Calculated properties

We ran r2SCAN + T-matrix and Boltzmann transport on La_C in 3C-SiC (1×10²⁰ cm⁻³ defects in the +3 charge state, La displaced from the lattice site on relaxation, without phonon–carrier scattering) (remark: this method missed its lab check on dopants that give free carriers; the defect's scattering is probably a little low) and found that its ⟨τ_ph-def⁻¹⟩ at 2 THz (IFC perturbation only) is 0.52 ns⁻¹, its ⟨τ_ph-def⁻¹⟩ at 3 THz (IFC perturbation only) is 3.8 ns⁻¹, its ⟨τ_ph-def⁻¹⟩ at 4 THz (IFC perturbation only) is 28 ns⁻¹, its ⟨τ_ph-def⁻¹⟩ at 6 THz (IFC perturbation only) is 190 ns⁻¹, its ⟨τ_ph-def⁻¹⟩ at 8 THz (IFC perturbation only) is 220 ns⁻¹ and its ⟨τ_ph-def⁻¹⟩ at 12 THz (IFC perturbation only) is 200 ns⁻¹.